Relaxed structures from a DFT study of interstitial O near the interface of GeO2 on Ge(001)

They can include metastable forms and reference structures, such as a clean host or a free molecule. Learned potentials proposed many of the starting structures, and made any amorphous part.

A periodic cell (Ge248H12O127, charge -2), relaxed in HSE06:
387
Lattice="11.3532 11.3532 0 -11.3532 11.3532 0 0.4811 -0.3806 28.5721" pbc="T T T"
H 4.352 9.303 0.046
H -7.032 9.321 0.069
O 5.003 16.201 0.148
O -6.341 16.203 0.15
O 5.943 11.648 0.489
O -5.538 11.907 0.543
O -2.763 8.231 0.808
O -2.754 19.635 0.795
O -8.19 14.179 0.864
O 3.154 14.184 0.851
H -0.192 5.414 1.012
H -0.18 16.798 1.021
Ge 2.042 7.426 1.24
Ge -1.564 9.457 1.328
Ge 7.204 12.64 1.252
Ge -4.144 12.714 1.297
Ge 2.024 18.762 1.293
Ge -1.564 20.848 1.346
Ge 1.948 13.018 1.449
Ge -1.169 4.352 1.524
Ge -7.497 9.16 1.5
Ge 3.862 9.181 1.474
Ge -9.369 12.996 1.474
Ge -7.069 15.386 1.531
Ge 4.273 15.38 1.533
Ge -1.171 15.735 1.505
Ge -3.916 18.501 1.564
Ge -3.89 7.109 1.659
Ge -2.746 11.187 2.644
Ge 2.933 5.644 2.745
Ge 0.206 8.356 2.661
Ge -8.299 11.162 2.738
Ge 3.03 11.172 2.7
Ge 8.613 11.199 2.673
Ge 0.2 19.731 2.677
Ge 0.173 2.742 2.762
Ge 5.738 8.364 2.835
Ge -5.443 14.12 2.833
Ge 0.155 14.117 2.754
Ge 5.903 14.076 2.789
Ge 2.934 16.985 2.773
Ge -5.617 8.35 2.863
Ge -2.615 5.572 3.025
Ge -2.65 16.965 2.968
Ge 1.516 9.862 4.145
Ge -1.289 12.615 4.086
Ge 10.074 12.613 4.107
Ge 1.543 4.197 4.192
Ge -9.836 9.864 4.168
Ge -4.167 9.859 4.172
Ge 7.179 9.86 4.168
Ge -6.86 12.596 4.175
Ge 4.472 12.588 4.157
Ge 1.528 15.546 4.203
Ge -4.108 4.122 4.289
Ge 4.4 6.916 4.261
Ge -1.14 7.016 4.275
Ge -4.096 15.522 4.295
Ge 4.397 18.258 4.289
Ge -1.169 18.381 4.253
Ge -8.341 14.073 5.539
Ge 3.005 14.068 5.536
Ge -2.651 2.676 5.615
Ge -2.687 8.438 5.574
Ge 2.962 8.416 5.583
Ge 0.107 11.25 5.587
Ge -2.65 14.046 5.599
Ge -2.692 19.803 5.572
Ge 2.956 19.766 5.602
Ge 0.105 22.596 5.611
Ge 0.196 5.565 5.705
Ge -5.501 11.243 5.678
Ge 5.841 11.241 5.667
Ge -5.544 16.897 5.699
Ge 0.172 16.933 5.691
Ge 5.811 16.869 5.705
Ge -4.093 6.998 7.024
Ge -6.961 9.813 7.037
Ge -1.296 9.843 7.032
Ge 4.392 9.811 7.032
Ge -9.791 12.679 6.98
Ge 1.558 12.678 6.98
Ge -1.267 15.486 7.046
Ge -4.095 18.371 7.017
Ge -1.258 4.12 7.051
Ge 1.606 6.999 7.079
Ge 10.047 9.836 7.053
Ge 7.274 12.647 7.068
Ge -4.072 12.667 7.061
Ge 4.379 15.442 7.069
Ge -6.963 15.456 7.06
Ge 1.583 18.351 7.083
Ge -2.691 5.559 8.44
Ge 0.13 8.409 8.442
Ge -8.391 11.254 8.421
Ge 2.97 11.254 8.416
Ge -2.7 16.933 8.434
Ge 0.17 2.711 8.47
Ge 3.002 5.552 8.493
Ge -5.528 8.402 8.463
Ge 5.831 8.404 8.463
Ge -2.679 11.249 8.492
Ge 8.661 11.236 8.518
Ge -5.519 14.068 8.47
Ge 0.165 14.082 8.461
Ge 5.83 14.052 8.475
Ge 2.987 16.903 8.491
Ge 0.119 19.757 8.468
Ge 1.565 9.828 9.836
Ge -1.244 1.297 9.912
Ge -4.11 4.149 9.864
Ge 1.576 4.129 9.909
Ge -6.94 6.976 9.897
Ge -1.278 6.977 9.864
Ge 4.435 6.974 9.898
Ge -9.795 9.829 9.852
Ge -4.115 9.831 9.895
Ge 7.224 9.813 9.925
Ge 4.386 12.642 9.874
Ge -6.97 12.657 9.855
Ge -1.253 12.672 9.897
Ge -4.118 15.534 9.861
Ge 1.552 15.5 9.92
Ge -1.303 18.333 9.893
Ge -2.684 2.747 11.287
Ge 3.005 2.705 11.334
Ge 5.823 5.545 11.339
Ge 0.137 5.563 11.292
Ge -2.698 8.386 11.299
Ge 2.985 8.42 11.267
Ge -5.575 11.248 11.283
Ge 0.177 11.226 11.284
Ge 5.77 11.226 11.324
Ge 11.521 11.204 11.322
Ge -2.684 14.139 11.27
Ge 2.997 14.071 11.319
Ge 0.118 16.934 11.33
Ge 5.83 16.898 11.304
Ge 2.968 19.77 11.287
Ge 8.638 8.382 11.352
Ge -4.188 12.769 12.619
Ge 1.619 1.236 12.738
Ge -1.268 4.155 12.73
Ge -4.122 6.962 12.726
Ge 1.593 6.98 12.672
Ge -6.974 9.826 12.726
Ge -1.233 9.797 12.682
Ge 1.595 12.616 12.726
Ge 7.212 12.682 12.664
Ge 4.4 15.51 12.743
Ge 1.515 18.395 12.727
Ge 4.407 4.137 12.784
Ge 7.203 6.962 12.782
Ge 4.338 9.817 12.771
Ge 10.103 9.784 12.75
Ge -1.292 15.515 12.768
Ge -2.738 11.316 13.878
Ge 8.663 11.284 14.035
Ge 0.177 2.677 14.067
Ge -5.584 8.368 14.125
Ge 0.22 8.375 14.125
Ge 0.197 14.054 14.103
Ge 5.829 14.077 14.142
Ge 2.954 16.979 14.103
Ge -2.691 5.585 14.162
Ge 2.961 5.584 14.165
Ge 5.719 8.366 14.185
Ge -8.37 11.163 14.246
Ge -5.529 14.089 14.239
Ge -2.714 16.933 14.224
Ge 2.956 11.236 14.269
Ge 0.178 19.792 14.275
Ge -4.065 9.869 15.294
Ge 7.232 9.84 15.395
Ge -1.318 12.607 15.366
Ge 1.563 4.083 15.499
Ge 10.179 12.562 15.467
Ge 1.59 15.519 15.505
Ge -1.193 6.967 15.556
Ge -6.899 12.556 15.627
Ge 4.461 12.648 15.624
Ge 7.242 15.503 15.565
Ge 4.265 18.415 15.621
Ge 4.284 6.994 15.714
Ge 1.535 9.768 15.715
Ge -4.141 15.554 15.698
Ge -1.281 18.339 15.656
Ge -9.88 9.935 15.807
Ge -2.207 8.959 16.548
Ge -0.473 10.778 16.706
Ge -2.41 2.855 16.754
Ge -2.432 14.208 16.816
Ge 3.224 2.921 16.908
Ge -0.048 5.253 16.896
Ge 8.358 8.282 16.885
Ge 10.67 10.631 16.911
Ge -5.346 11.135 16.886
Ge 5.931 11.179 16.904
Ge 3.301 14.419 16.902
Ge -0.054 16.629 16.917
Ge 5.635 16.834 16.862
Ge 5.582 5.443 17.128
Ge 2.922 19.814 17.238
O 4.523 4.021 17.316
O -1.383 4.176 17.294
Ge 2.926 8.399 17.284
O -1.216 15.367 17.309
O 4.497 15.607 17.463
O 7.183 7.221 17.728
H -4.448 12.017 17.753
H 6.833 12.032 17.794
H 0.549 5.597 18.242
O -4.984 6.42 18.186
O -2.95 8.838 18.162
O 8.819 9.275 18.294
O -0.48 11.501 18.338
O 8.442 13.495 18.305
H 0.551 16.975 18.259
Ge -6.661 9.737 18.383
Ge 4.652 9.753 18.401
O -2.855 13.463 18.368
O 2.564 13.829 18.398
O 2.484 2.515 18.462
O 2.051 7.393 18.527
O 10.921 11.55 18.465
O 2.124 18.78 18.525
O 5.488 5.925 18.886
O -0.7 7.493 19.308
O -7.33 11.121 19.267
O 3.913 11.05 19.342
O -0.609 18.863 19.422
Ge 6.516 7.285 19.502
O 5.579 8.763 19.529
Ge -2.155 8.423 19.649
O -5.845 8.743 19.613
O 1.125 9.679 19.65
O 6.888 15.328 19.6
O -4.398 15.371 19.568
Ge -4.987 7.236 19.732
O 1.238 21.068 19.699
Ge 0.941 7.952 19.764
Ge 8.334 14.345 19.811
Ge -2.999 14.37 19.85
Ge 1.045 19.341 19.793
Ge -2.009 19.877 19.778
Ge -0.214 10.772 19.887
Ge 11.256 10.815 19.987
Ge 2.736 3.062 20.1
O -1.547 3.849 20.134
Ge 2.71 14.342 20.055
O -1.544 15.271 20.135
O 3.944 4.293 20.24
O 3.98 15.516 20.209
O -3.391 7.502 20.434
O 8.039 7.568 20.381
O -1.602 9.864 20.477
O 1.263 15.172 20.517
O 1.272 3.833 20.636
Ge -5.728 15.985 20.585
O 9.952 9.867 20.714
Ge 5.607 15.786 20.711
O -5.664 6.156 20.944
Ge -7.28 11.632 20.919
Ge 3.997 11.592 20.981
O 0.296 12.013 20.96
O 0.429 0.689 21.074
O -8.28 13.033 21.102
O 2.968 12.985 21.1
O 6.01 6.255 21.228
O -3.256 13.312 21.204
O 8.08 13.264 21.155
O 5.643 12.053 21.345
Ge -0.277 15.218 21.312
Ge -0.306 3.85 21.35
O 1.201 7.528 21.432
O -5.648 12.037 21.378
O 1.347 18.869 21.45
O -7.794 10.297 21.91
O -5.475 14.947 22.02
O -0.513 5.383 22.116
O 3.485 10.348 22.056
Ge 6.614 13.275 22.1
Ge -4.771 13.372 22.082
O -0.391 16.723 22.133
O 5.938 14.886 22.167
O 5.609 8.492 22.35
O -0.575 2.691 22.617
O -5.665 8.438 22.586
Ge 0.036 12.405 22.637
O -0.558 14.033 22.551
Ge 0.072 1.079 22.727
Ge 0.455 18.089 22.745
Ge 0.392 6.706 22.756
Ge 6.061 6.941 23.116
Ge -6.898 9.55 23.192
Ge 4.459 9.468 23.218
O -1.084 11.251 23.252
O 10.288 11.288 23.324
O -3.619 17.667 23.38
O -0.918 18.901 23.506
O 4.532 6.032 23.569
O -0.937 7.546 23.583
O -3.666 6.413 23.689
O 1.429 12.386 23.683
O 6.974 12.904 23.745
O -4.422 13.02 23.747
O 3.459 14.332 23.657
O 1.464 1.048 23.771
O 3.563 2.927 23.758
Ge -5.242 7.187 23.753
H 3.858 3.836 23.881
O 1.66 6.27 23.86
O 1.7 17.681 23.909
O 4.661 17.527 23.964
O 3.232 8.585 24.088
O -8.087 8.673 24.124
H 3.956 15.049 24.061
O -6.277 10.847 24.178
O 5.101 10.725 24.255
Ge 3.228 6.875 24.414
Ge -2.194 18.019 24.377
O 7.986 10.395 24.526
O -3.393 10.482 24.514
Ge -2.129 6.708 24.576
Ge 6.614 11.46 24.636
Ge -4.762 11.561 24.612
Ge 2.155 13.681 24.597
Ge 3.189 18.34 24.553
Ge 2.22 2.337 24.67
O 5.927 7.872 24.738
O 1.043 3.593 24.923
Ge -1.777 11.106 24.851
Ge 9.578 11.057 24.901
O 0.981 14.932 24.864
O -1.342 16.605 25.009
O -1.319 5.243 25.092
O -5.299 8.227 25.167
H -1.766 12.409 25.625
O 10.392 9.75 25.699
O -0.997 9.798 25.686
H 9.529 12.332 25.721
O -2.775 18.896 25.783
Ge -0.156 15.708 25.913
Ge -0.109 4.341 25.975
O -2.63 7.585 26.015
O -8.501 12.973 26.13
O 2.835 13.007 26.057
O 3.143 6.569 26.153
Ge 6.888 7.838 26.152
O -4.88 12.043 26.29
O 6.469 12.007 26.292
O 3.082 18.088 26.283
O -9.702 10.319 26.427
O 1.621 10.4 26.375
Ge -4.255 7.998 26.523
O -0.96 3.039 26.794
O 0.634 7.823 26.801
O -0.991 14.406 26.753
Ge 0.214 9.501 26.871
Ge 0.196 20.863 26.944
O 0.515 19.164 27.013
O 6.296 6.503 27.112
O 6.625 9.285 27.118
Ge -8.666 11.543 27.086
Ge 2.642 11.615 27.066
O 0.812 5.188 27.204
O 0.798 16.516 27.152
O -4.958 6.609 27.299
Ge 1.821 6.636 27.323
O -7.134 10.764 27.411
Ge 5.905 10.842 27.45
Ge 1.738 17.983 27.424
O -4.441 9.449 27.473
Ge -5.397 10.935 27.517
O 4.156 10.863 27.493
O -3.253 4.33 27.675
O -3.258 15.69 27.652
Ge -1.997 3.217 28.204
Ge -1.994 14.596 28.183
Ge -4.438 16.795 28.339
Ge -4.406 5.41 28.445
O -0.413 9.863 28.466
O -9.52 11.963 28.547
O 1.761 12.062 28.505
O -2.712 13.022 28.545
O 8.616 12.998 28.514
O -0.463 21.326 28.5
